{"formula": "layer of adsorbed N(CH3)2 on Si/Ti-terminated C54-phase TiSi2(131) (lattice parameters a < b < c)", "case": "surface cell area 1.11 nm²", "xc": "rev-vdW-DF2", "remark": "not checked against measurements", "coverage-dependent average formation energy per adsorbate, θ = 0.9 nm⁻², relative to CH4, NH3 and H2 in the gas phase [eV]": 0.68, "coverage-dependent average formation energy per adsorbate, θ = 1.8 nm⁻², relative to CH4, NH3 and H2 in the gas phase [eV]": 0.66, "coverage-dependent average formation energy per adsorbate, θ = 2.7 nm⁻², relative to CH4, NH3 and H2 in the gas phase [eV]": 0.65, "coverage-dependent average formation energy per adsorbate, θ = 3.6 nm⁻², relative to CH4, NH3 and H2 in the gas phase [eV]": 0.80, "coverage-dependent average formation energy per adsorbate, θ = 4.5 nm⁻², relative to CH4, NH3 and H2 in the gas phase [eV]": 0.96, "coverage-dependent average formation energy per adsorbate, θ = 5.4 nm⁻², relative to CH4, NH3 and H2 in the gas phase [eV]": 1.16}
{"formula": "diamond cubic Si", "sg": "Fd-3m", "case": "vacancy of Si next to interstitial O, in its lowest form at each charge", "xc": "DFT-HSE06", "remark": "a charge isn't stable at this strain", "ΔEf (q = +1, EF = E_VBM) at a hydrostatic volume change ΔV/V0 = -1.5% [meV]": -48, "formation energy relative to the unstrained crystal at -2% biaxial strain in the (001) plane, most stable orientation, defect charge +1, Fermi energy at the valence band edge [meV]": -254, "formation energy relative to the unstrained crystal at +2% biaxial strain in the (001) plane, most stable orientation, defect charge +1, Fermi energy at the valence band edge [meV]": 84, "change in defect formation energy at -1% strain under uniaxial stress along [110] for charge state +1, most favorable orientation, Fermi level at the VBM [meV]": -54}